First-principles data

| Crystal | Space group | Functional | Result |
|---|---|---|---|
| double perovskite Ba<sub>2</sub>MnMoO<sub>6</sub> | - | r2SCAN+U | nearest neighbours (Mo–O) 1.92 Å; nearest neighbours (Mn–O) 2.18 Å; nearest neighbours (Ba–O) 2.90 Å |
| monoclinic C<sub>12</sub>N<sub>2</sub>F<sub>10</sub> | C2/c, monoclinic | r2SCAN+rVV10 | nearest neighbours (N–N) 1.27 Å; nearest neighbours (C–F) 1.32 Å; nearest neighbours (C–N) 1.39 Å |